Computed values

Crystal, Space group, Functional, Position of the main maximum of −Im(1/ε) in TD-DFT [eV]
alpha-molybdenum diboride, "P6/mmm, hexagonal", time-dependent LDA, 26.4
MgHCl, "Pnma, orthorhombic", time-dependent LDA, 17.9
Tc2B2C, "P6_3/mmc, hexagonal", time-dependent LDA, 28.4
BaCl3, "P6_3/mmc, hexagonal", time-dependent LDA, 24.3
Na3SrPd, "Cmcm, orthorhombic", time-dependent LDA, 6
Cs2CrCl6, "I4/mmm, tetragonal", time-dependent LDA, 22.9
RbEuS2, "R-3m, rhombohedral", time-dependent LDA, 22.4
MoTc3Al2B4, "Amm2, orthorhombic", time-dependent LDA, 24.5
MoRe3Al2B4, "Amm2, orthorhombic", time-dependent LDA, 25.4
BaTaS3, "P6_3/mmc, hexagonal", time-dependent r2SCAN, 23.6
Ru2Ir7C, "P-3m1, trigonal", time-dependent r2SCAN, 33.7
MoBe4C3, "P6_3/mmc, hexagonal", time-dependent LDA, 25.0
Re2AlSi, "P4/mmm, tetragonal", time-dependent r2SCAN, 23.6
RhIrBeB2, "P4/nmm, tetragonal", time-dependent LDA, 26.9
chalcopyrite BeCN2, I-42d, time-dependent LDA, 31.3
OsIrBeB2, "P4/nmm, tetragonal", time-dependent LDA, 27.5
Cs2ThCl6, "P-3m1, trigonal", time-dependent LDA, 23.0
Li2PoCl6, "P-31m, trigonal", time-dependent LDA, 19.8
RaTeCl6, R-3m, time-dependent LDA, 21.9
MgAlB4, "P6/mmm, hexagonal", time-dependent LDA, 21.7
LiMg2AlS4, "Cmmm, orthorhombic", time-dependent LDA, 18.1
HfMnB4, "Cmmm, orthorhombic", time-dependent LDA, 24.0
PbFCl-type barium hydride chloride, -, time-dependent LDA, 24.5
MoRuB3, "P6_3mc, hexagonal", time-dependent LDA, 26.3
ThUB24, P4/mmm, time-dependent r2SCAN, 23.9
CsGdS4, "P4/nbm, tetragonal", time-dependent LDA, 20.6
Ba2AlNbO6 (barium aluminum niobate), "Fm-3m, cubic", time-dependent LDA, 27.7
MgOsB4, "Cmmm, orthorhombic", time-dependent LDA, 22.5
CsMgBr3 (caesium magnesium bromide), "Pm-3m, cubic", time-dependent LDA, 19.8
Li2Se (dilithium selenide), "Pnma, orthorhombic", time-dependent r2SCAN, 16.0
ordered Ge0.5Si0.5O2, "I4_1md, tetragonal", time-dependent r2SCAN, 27.3
MoRuP2, "P6_3/mmc, hexagonal", time-dependent LDA, 23.8